Simulation summary

We ran harmonic transition-state theory on optB88-vdW//rev-vdW-DF2 on O2* dissociation to 2 O* on Rh(211) pre-covered with 16.9 O atoms/nm² (in-plane cell area 1.07 nm²) (remark: the same calculation in rev-vdW-DF2 missed its lab check on clean surfaces' barriers; the layer has a lower arrangement that the search missed; the surface itself rearranges; may include a further rebuilding of the surface; the layer is metastable; any barrier to entering the layer is left out) and found that its log10 of the reaction probability per collision from the gas (300 °C, if the layer doesn't block it) is 0.0.